Computed values

| Compound | System | Method | Remark | Result |
|---|---|---|---|---|
| MgZnO$_{2}$ (Pmc2₁) with 6.25% Ga substitution for Zn (1.3×10²¹ cm⁻³) | ordered-alloy model without spin-orbit coupling, periodic arrangement of neutral dopant atoms, undoped bulk r2SCAN cell dimensions | LAK on r²SCAN geometries | not checked against measurements | Fermi energy measured from the bottom of the conduction band 1.081 eV |
| F-43m GaSb with [Se_Sb] = 1.1×10²¹ cm⁻³ (6.25% of Sb sites) | neutral dopants in a periodic supercell, lattice constants fixed at the undoped r2SCAN+rVV10 values, without SOC | LAK on r²SCAN geometries | not checked against measurements | E$_{F}$ relative to the CB edge (undoped host, rigid bands, equal number of added electrons) 0.571 eV; DOS at the Fermi level in the rigid-band approximation (undoped host, same electron density) 6.7e+21 per eV per cm³ |
| CdTe (F-43m) at a substitutional Br doping level of 4.5×10²⁰ cm⁻³ (Te-site dopant fraction x = 3.12%) | neutral dopants in a periodic supercell, lattice constants fixed at the undoped r2SCAN+rVV10 values, without SOC | r²SCAN | not checked against measurements | E$_{F}$ relative to the CB edge (undoped host, rigid bands, equal number of added electrons) 1.003 eV; DOS at the Fermi level in the rigid-band approximation (undoped host, same electron density) 1.9e+21 per eV per cm³ |
| F-43m BAs with [Ge_B] = 1.1×10²¹ cm⁻³ (3.12% of B sites) | periodically doped with neutral impurities, r2SCAN cell parameters from before doping, excluding SOC | r²SCAN | not checked against measurements | Fermi energy measured from the bottom of the conduction band 0.279 eV |
| cubic SrTiO$_{3}$ (Pm-3m) containing 1.0×10²¹ cm⁻³ substitutional Y on Sr sites (6.25% site fraction) | periodically doped with neutral impurities, r2SCAN cell parameters from before doping, excluding SOC | r²SCAN | not checked against measurements; forms that distort the whole host were lower | Fermi level position above the CBM (pristine host, same electron density, compensating jellium) 0.153 eV |
| F_O-doped MgZnO$_{2}$ (Pmc2_1, 1.56% of O sites, 6.6×10^20 cm^-3) | ordered alloy, periodic array of neutral dopants, site beside 2 Mg and 2 Zn, at the undoped r2SCAN lattice, site symmetry m, no spin-orbit coupling | r²SCAN | not checked against measurements; another form is close in energy, and other methods may prefer it | E$_{F}$ relative to the CB edge (undoped host, rigid bands, equal number of added electrons) 0.752 eV; DOS at the Fermi level in the rigid-band approximation (undoped host, same electron density) 1.6e+21 per eV per cm³ |
| Re-doped In$_{2}$O$_{3}$ (Ia-3, 9.5×10²⁰ cm⁻³, 3.12% of In sites substituted) | neutral impurity under periodic boundary conditions, site surrounded by 6 O, site-symmetry group -3, cell held at the undoped r2SCAN lattice, without spin-orbit coupling | LAK on r²SCAN geometries | not checked against measurements | Fermi energy measured from the bottom of the conduction band 1.138 eV |
| Zn2SnO4 (P4122) with W on 12.5% of the Zn sites (3.1×10²¹ cm⁻³) | periodic array of neutral dopants, site beside 6 O, at the undoped r2SCAN lattice, site symmetry 2, no spin-orbit coupling | HSE06 on r²SCAN geometries | not checked against measurements; the Fermi level is uncertain | Fermi energy measured from the bottom of the conduction band 1.909 eV |
| MgZnO$_{2}$ (Pmc2₁) with 6.25% Hf substitution for Mg (1.3×10²¹ cm⁻³) | ordered-alloy model without spin-orbit coupling, periodic arrangement of neutral dopant atoms, undoped bulk r2SCAN cell dimensions | TASK on r²SCAN geometries | not checked against measurements | E$_{F}$ relative to the CB edge (undoped host, rigid bands, equal number of added electrons) 1.484 eV; DOS at the Fermi level in the rigid-band approximation (undoped host, same electron density) 3.4e+21 per eV per cm³ |
| ZnO (P63mc) with H on 1.39% of the O sites (5.9×10²⁰ cm⁻³) | periodic array of neutral dopants, at the undoped r2SCAN lattice, no spin-orbit coupling | TASK on r²SCAN geometries | not checked against measurements | Fermi level position above the CBM (pristine host, same electron density, compensating jellium) 0.793 eV |
| MgZnO$_{2}$ (Pmc2₁) with 6.25% Al substitution for Zn (1.3×10²¹ cm⁻³) | ordered-alloy model without spin-orbit coupling, periodic arrangement of neutral dopant atoms, undoped bulk r2SCAN cell dimensions | LAK on r²SCAN geometries | not checked against measurements | E$_{F}$ relative to the CB edge (undoped host, rigid bands, equal number of added electrons) 1.084 eV; DOS at the Fermi level in the rigid-band approximation (undoped host, same electron density) 2.3e+21 per eV per cm³ |
| Br-substituted cubic ZnS (F-43m) ([Br] = 8.0×10²⁰ cm⁻³, 3.12% of S sites) | periodically doped with neutral impurities, r2SCAN cell parameters from before doping, excluding SOC | TASK on r²SCAN geometries | not checked against measurements; the sampled k-points may miss some valleys | Fermi level position above the CBM (pristine host, same electron density, compensating jellium) 0.868 eV |